Mn6GeSi (No. 123) by r²SCAN => smallest cell that fits Si(111) within 2% 205 Å², strain at the best simple match to Si(111) 3.4 %
UMn6Ge6 (No. 71) by r²SCAN => smallest cell that fits Si(111) within 2% 218 Å², strain at the best simple match to Si(111) 17.9 %